Computed values

| Formula | Method | Smallest bond length between C of the adsorbate and Hf of the surface [Å] | d_max(C-C) within the adsorbate [Å] |
|---|---|---|---|
| cyclic C(CH₃)CH₂CH₂CH₂CH adsorbed on the Si-terminated HfSi(210) surface (lattice parameters b < c < a) | rev-vdW-DF2 | 2.78 | 1.54 |